F-terminated amorphous HfO₂ (6.7 F nm⁻²), (cyclopentadienyl)tris(dimethylamido)hafnium adsorbed, A = 1.19 nm², P = 10 Pa
functional: transition-state theory on optB88-vdW//r2SCAN+rVV10
remark: not checked against measurements; one patch of a glass that a learned potential made; the slab has a lower form
lg θeq for molecular adsorption at 250 °C, with no reactions considered: -0.1

clean (111) surface of copper, dicarbonyl(cyclopentadienyl)(ethyl)ruthenium adsorbed on a full inhibitor layer of aniline (bound by aniline → C6H6N* + ½ H2; 5.4 per nm²), less one molecule per cell,, A = 1.48 nm², P = 10 Pa
functional: transition-state theory on optB88-vdW//r2SCAN+rVV10
remark: not checked against measurements; with estimated vibrations
lg θeq for molecular adsorption at 250 °C, with no reactions considered: -7.6

clean (0001) surface of ruthenium, tricarbonyl(trimethylenemethane)ruthenium adsorbed on a full inhibitor layer of imidazole (bound by imidazole → C3H3N2* + ½ H2; 4.4 per nm²), less one molecule per cell,, A = 1.57 nm², P = 10 Pa
functional: transition-state theory on r2SCAN+rVV10
remark: not checked against measurements; with estimated vibrations
lg θeq for molecular adsorption at 250 °C, with no reactions considered: -6.6

bare W(110), H2 adsorbed on a full inhibitor layer of octylphosphonic acid (bound by OctPO3H2 → PC8H18O3* + ½ H2; 5.4 per nm²), 1.48 nm² cell, gas at 10 Pa
functional: transition-state theory on r2SCAN+rVV10
remark: this method missed its lab check on layers' densities and losses
lg θeq for molecular adsorption at 250 °C, with no reactions considered: -8.9

clean TiN(100), MoCl5 adsorbed on a full inhibitor layer of ethanethiol (bound by EtSH → C2H5S* + ½ H2; 5.0 per nm²), A = 1.78 nm², P = 10 Pa
functional: transition-state theory on optB88-vdW//r2SCAN+rVV10
remark: not checked against measurements; its electronic state is in doubt; the adsorbed precursor is ionized, so this holds only at about one per cell; with estimated vibrations
lg θeq for molecular adsorption at 400 °C, with no reactions considered: -6.5

a-SiO₂ with a surface OH coverage of 4.1 per nm², H2O adsorbed on a full inhibitor layer of octylphosphonic acid (bound by OctPO3H2 + OH* → PC8H18O3* + H2O; 4.1 per nm²), A = 1.45 nm², P = 10 Pa
functional: transition-state theory on r2SCAN+rVV10
remark: this method missed its lab check on layers' densities and losses; one patch of a glass that a learned potential made; the reference surface relaxed to a lower form; the slab has a lower form
lg θeq for molecular adsorption at 250 °C, with no reactions considered: -4.5